Simulation summary

Compound, Space group, Case, Theory, Result, lab value
cubic TiC, -, "double counting: fixed, bands: r2scan, kelvin: 600", r2SCAN+DMFT at 600 K with a fixed double counting, magnetic-ion contribution to the states at the poorer edge of the DMFT gap (0 if there is no gap or a wide band sets it) 0.00 %, -
MgCd3Te4, Amm2, -, G0W0 with the Wannier-Mott model (from r2SCAN), lowest direct exciton energy (G0W0+BSE) 2.10 eV, -
ordered In₀.₅Ga₀.₅N, #122, (102) slab, r2SCAN+rVV10, γ_surf 1.94 J/m², -
TaVO₅, #62, -, r2SCAN, incompressibility 124 GPa, -
CuPdS2, Pmna, (011) surface, r2SCAN, vacuum work function 5.39 eV, -
C2/c clinoferrosilite (FeSiO₃), -, -, r2SCAN+U, incompressibility 83 GPa, "bulk modulus = 113 GPa (clinoferrosilite, C2/c, single crystal, isothermal, third-order Birch-Murnaghan fit, high-pressure phase extrapolated to zero pressure, high-pressure single-crystal XRD)"
Ca₂SbF, #59, -, r2SCAN, magnetic moment 0.00 μB per atom, -
Ta₃BeB₃, #44, -, r2SCAN, incompressibility 281 GPa, -
MnTl₃, #136, (101) slab, r2SCAN, γ_surf 0.48 J/m², -
bixbyite-type V₂O₃, -, -, HSE06, formation enthalpy -2.78 eV per atom, V2O3 (R-3c): formation enthalpy = -290 kcal/mol (298 K)
Ba₅Bi₂O₂, #123, -, the RPA on the bulk modulus (on r2SCAN's orbitals), bulk modulus K calculated within the RPA 40.4 GPa, -
Nb₃N₂, #71, (011) slab, r2SCAN, vacuum work function 3.73 eV, -
CaCo3Si2, Imma, -, r2SCAN, calculated band-gap energy 0.00 eV, -
LaRuSi₂, #11, -, the RPA on a reaction (on r2SCAN's orbitals), RPA energy of decomposition with release of solid lanthanum 1.73 eV per La atom, -
A-type Y₂O₃, -, -, r2SCAN, ρ 5.54 g cm⁻³; formation energy with respect to competing phases 55 meV atom⁻¹; atomisation energy per atom 7.17 eV per atom, "Y2O3 (Ia-3): cohesive energy = 7.257 eV per atom (heats of formation); Y2O3 (cubic, Mn2O3 type, Ia-3): density = 5.01 g/cm³ (X-ray cell dimensions)"
Sb₂C₄O₅F₁₂, #15, -, r2SCAN+D4, incompressibility 10 GPa, -